{"compound": "intermetallic RuCu2Al", "space_group": "No. 216", "method": "DFT-PBEsol", "mean density of states in a window of roughly ±0.2 eV centred on E_F [states/eV per atom]": 0.397, "average v_F [10⁵ m/s]": 4.833}
{"compound": "PdNi3Si4 (palladium nickel silicide)", "space_group": "No. 6", "method": "DFT (r2SCAN)", "mean density of states in a window of roughly ±0.2 eV centred on E_F [states/eV per atom]": 0.260}
{"compound": "intermetallic ThPb", "space_group": "No. 166", "method": "DFT-PBEsol", "remark": "doubtful", "mean density of states in a window of roughly ±0.2 eV centred on E_F [states/eV per atom]": 0.836}
{"compound": "SnSi2CGe2", "space_group": "No. 44", "method": "DFT-PBE", "mean density of states in a window of roughly ±0.2 eV centred on E_F [states/eV per atom]": 0.232}
{"compound": "CuAlPBr", "system": "nanosheet", "method": "DFT-PBE", "remark": "doubtful", "mean density of states in a window of roughly ±0.2 eV centred on E_F [states/eV per atom]": 0.511}
{"compound": "intermetallic IrCu5", "space_group": "No. 166", "system": "at 6 gigapascals", "method": "DFT-PBEsol", "mean density of states in a window of roughly ±0.2 eV centred on E_F [states/eV per atom]": 0.618}
{"compound": "SnC5Si2", "space_group": "No. 156", "method": "DFT-PBE", "mean density of states in a window of roughly ±0.2 eV centred on E_F [states/eV per atom]": 0.117}
{"compound": "Ta2W2C3N", "space_group": "No. 42", "system": "ε_biax = -1.5% in the (001) plane", "method": "DFT-PBE", "mean density of states in a window of roughly ±0.2 eV centred on E_F [states/eV per atom]": 0.374, "E_strained − E_unstrained [meV/atom]": 12.44, "half-trace of the in-plane stress tensor (compression negative) [GPa]": -12.23}